PET-OMat-S (machine-learned potential) gives the (001) surface plane of In3Au6Sb2 (space group P21/c) (4.9 Å thick film) (remark: doubtful: the cells may differ in a second way, such as a distortion that only some of them made, so their differences needn't come from the stated change) a surface formation energy of 0.40 J m-2.

PET-OMat-S (machine-learned potential) predicts that the (110) surface plane of Au2Pd2V (space group I4/mmm) (3.9 Å thick film) has a surface formation energy of 1.50 J m-2.

HSE12s predicts that the (010) surface plane of ZrSc4N5 (space group Immm) (4.5 Å thick film) (remark: doubtful: it includes the strain energy of another functional's geometry) has a surface formation energy of 1.50 J m-2.

SG4 gives the (001) surface of YInO3 (space group Pnma) (8.2 Å film) (remark: doubtful: it includes the strain energy of another functional's geometry) a surface formation energy of 1.27 J m-2.